First-principles data

Q: What does DFT-LDA give for SrMnO3 (space group R-3c) (spins alternating (0001) planes)?
A: The net magnetic moment μ is 0.0 μB per atom.

Q: What does DFT (PBEsol) give for molybdenum manganese iridium germanide (MoMnIrGe) (space group F4̄3m, cubic) (uniaxial [001] strain of -1%) (remark: doubtful)?
A: The net magnetic moment μ is 0.5 μB per atom.

Task: estimate the HSE06 hybrid DFT result for VPd3 (space group P63/mmc).
Answer: net magnetic moment μ 0.5 μB per atom

Task: estimate the DFT (PBEsol) result for intermetallic Mn₆Zn₇ (space group R3̄m, rhombohedral) (remark: not the ground state; doubtful: two programs disagree under PBEsol).
Answer: net magnetic moment μ 0.8 μB per atom

Q: What does r2SCAN meta-GGA give for intermetallic MoCo₅ (space group Cmmm, orthorhombic)?
A: The net magnetic moment μ is 1.1 μB per atom.

Q: What does PBEsol+SOC give for Mn2Co3Ge (space group P-3m1)?
A: The net magnetic moment μ is 1.5 μB per atom.

Task: estimate the DFT-LDA result for MoCu3Co2 (space group P-6m2).
Answer: net magnetic moment μ 0.5 μB per atom

Task: estimate the optPBE-vdW result for intermetallic Ni₅Pd₂Zn (space group I4/mmm, tetragonal).
Answer: net magnetic moment μ 0.3 μB per atom

Task: estimate the MGGAC result for Mn3AuN (space group P-4m2).
Answer: net magnetic moment μ 0.0 μB per atom

Task: estimate the r2SCAN meta-GGA result for IrRh2Fe3Co2 (space group Fmmm).
Answer: net magnetic moment μ 1.8 μB per atom

Q: What does DFT-LDA give for B20 CrGe (space group P213) (-0.75% uniaxial strain along [111])?
A: The net magnetic moment μ is 0.4 μB per atom.

When unstrained TiCo2Sn (L2_1 Heusler, Fm-3m) is measured, the saturation moment per atom is 0.5 μB.
Q: What does HSE06 hybrid DFT give for intermetallic TiCo₂Sn (space group P4/mmm, tetragonal) ((001)-plane biaxial strain: -0.5%) (remark: doubtful)?
A: The net magnetic moment μ is 0.5 μB per atom.

Q: What does MS-PBEl give for FeZr2Ga2 (space group P4/mbm) (on the lattice of FeTi2Ga2)?
A: The net magnetic moment μ is 0.2 μB per atom.

Task: estimate the r²SCAN+rVV10 result for MnSnSb2O8 (space group Cmmm) (remark: not the ground state).
Answer: net magnetic moment μ 0.4 μB per atom

Task: estimate the DFT (PBEsol) result for strontium copper fluoride (Sr₂CuF₈) (space group C2/m, monoclinic) (lattice parameters set to Ca₂CuF₈ values).
Answer: net magnetic moment μ 0.1 μB per atom

Q: What does HSE06 hybrid DFT give for Fe4Pt3Pd2 (space group C2/m)?
A: The net magnetic moment μ is 1.7 μB per atom.

Q: What does WC give for intermetallic IrNi₅ (space group P6̄2m, hexagonal)?
A: The net magnetic moment μ is 0.6 μB per atom.

Task: estimate the optPBE-vdW result for intermetallic Fe₂Pt₃Pd₂ (space group C2/m, monoclinic) (lattice parameters set to Fe₂Pt₃Ni₂ values).
Answer: net magnetic moment μ 1.0 μB per atom

Q: What does r2SCAN meta-GGA give for hexagonal Laves phase PuOs₂ (remark: doubtful)?
A: The net magnetic moment μ is 1.4 μB per atom.

Q: What does rVV10 give for intermetallic RhCo₃ (space group P6̄m2, hexagonal)?
A: The net magnetic moment μ is 1.4 μB per atom.

Task: estimate the DFT-LDA result for intermetallic Co₇Al (space group Fm3̄m, cubic) ((001)-plane biaxial strain: -0.8%).
Answer: net magnetic moment μ 1.1 μB per atom

Q: What does DFT-LDA give for barium cobalt osmium oxide (Ba₂CoOsO₆) (space group Fm3̄m, cubic)?
A: The net magnetic moment μ is 0.4 μB per atom.

Q: What does BEEF-vdW give for intermetallic CrRh₄RuAl₂ (space group P4/mmm, tetragonal)?
A: The net magnetic moment μ is 0.3 μB per atom.

Task: estimate the r²SCAN+rVV10 result for MnRu2PdCo2 (space group P4mm) (on the lattice of MnFe2PdCo2) (remark: doubtful: it relaxed to a cell whose proportions differ from the given one's by over 8%).
Answer: net magnetic moment μ 1.9 μB per atom